When undoped Ga2O3 (α, corundum, R-3c) is measured, the band gap is 5.1 eV. According to SCAN+rVV10, W substituting for Ga in α-Ga2O3 [R-3c] (1 in 16) has a calculated widest gap near the Fermi level of 3.389 eV and a calculated gap between filled and empty levels of 0.000 eV. At the LDA level, trigonal titanium vanadium aluminum nitride Ti3VAl2N2 [P3m1] shows a density of states within about 0.2 eV of the Fermi level of 0.537 states/eV per atom. At the PBEsol level, cupric molybdate-III(010) surface [P-1] (film thickness 9.7 Å) (remark: not the ground state; doubtful: two programs disagree under PBEsol) shows a net magnetic moment of 0.17 μB/atom. At the r2SCAN level, Re on the Al site (ReAl) (6-fold site) in trigonal Cu2Al3 intermetallic [P-3m1] (1-in-18 replacement) shows a lattice constant a of 4.117 Å, a lattice constant c of 4.979 Å, a mean distance from the doped site to its 6 nearest neighbours of 2.646 Å and a change in volume per atom of 0.479 %. According to PBEsol, a (100) slab of tetragonal Ta4Ir intermetallic [I4/m] (film thickness 7.1 Å) has a work function of 3.86 eV. According to r2SCAN, C on the As site (CAs) in orthorhombic Al3BP3As [Pmm2] (1-in-4 replacement) has a substitution energy of 1.38 eV. At the r2SCAN level, the (010) surface of Y2Cr2C3 [C2/m] (6.7 Å film) shows a mean distance to the nearest neighbour of 2.040 Å, a distance between the film's outermost nuclei of 5.127 Å and a shortest distance between two atoms of 1.841 Å. At the r2SCAN+D3(BJ) level, the (11-20) surface of 4H-Ag [P63/mmc] (8.6 Å film) (remark: doubtful) shows a density of states within about 0.2 eV of the Fermi level of 0.133 states/eV per atom. At the PBEsol level, Mn substituting for Co in Sr2CoTeO6 [P21/c] (1 in 4) (remark: doubtful: the moment doesn't fit the electron count, so bands are partly filled on this k-mesh) shows a net spin moment of the cell of 13.78 μB and a largest spin moment on one atom of 3.943 μB. At the PBEsol level, triclinic MgPt2Pd8 intermetallic [P-1] shows a density of states within about 0.4 eV of the Fermi level of 1.280 states/eV per atom. At the MN15-L level, hexagonal BaZnGa intermetallic [P-6m2] shows a density of states within about 0.4 eV of the Fermi level of 0.880 states/eV per atom. At the PBEsol level, monoclinic tin telluride SnTe5(100) surface [P2/m] (film thickness 16.4 Å) shows a surface energy of 0.34 J/m2.